Compound, Space group, Case, Functional, Remark, Result
BaEr2Se4, Pnma, -, r2SCAN+rVV10, 4f levels left out, calculated Eg 1.7 eV
TiMn6Al5, Immm, -, r²SCAN, -, atomic volume 14 Å3/atom
Sc6Rh8Hg3, P4/mmm, (001) surface, r²SCAN, "on (001), O next to Hg, H to Rh", r2SCAN dissociative adsorption energy of H2O (adjacent fragments) 1.14 eV
Sc2Zr3CoNi4Sn5, C2, (20-1) surface, r²SCAN, -, surface energy 1.7 J/m²
KSb(PO4)2, R-3, -, r²SCAN, -, bulk elastic modulus 29 GPa
AcWO4Cl, P21/c, -, DD-r2SCANH with spin-orbit coupling, -, calculated Eg 6.2 eV
HfTi2TaNbC4N, Imm2, -, r²SCAN, -, atomic volume 11 Å3/atom
Y7Cr8O24, Pm, -, r²SCAN, -, bulk elastic modulus 202 GPa